First-principles data

TS1 (Ga(OH)2(H2O)-OGa(OH)2(H2O) + H3PO4, Ga–O cleavage, Ga2O3 cluster model, aq.) (3 further explicit waters, etchant at 1 mol/L, a path on which the metal first binds the new group; at this point: Ga-O forms) was studied in B3LYP-D4/C-PCM, where its imaginary-mode frequency ν_i (magnitude) equals 82 1/cm, its Ga···O distance for the bond being formed equals 2.452 Å and its ∠(incoming group···central atom–leaving group) equals 75 degrees.
the RuCl4 + GeH4 → RuHCl3 + GeH3Cl TS (ligand exchange, gas phase) (on the singlet potential energy surface) was studied in ωB97X-D3(BJ) (remark: spin-contaminated), where its absolute frequency of the imaginary mode equals 113 1/cm, its Ru–Ge distance for the extra bond between the two reactants equals 2.77 Å, its order of the additional ruthenium-germanium bond between the two reacting species from Mayer analysis equals 0.35, its overall charge on the first reactant's atoms by Hirshfeld (stockholder) partitioning equals -0.20 e and its magnitude of the fragment spin population of reactant 1 equals 0.04.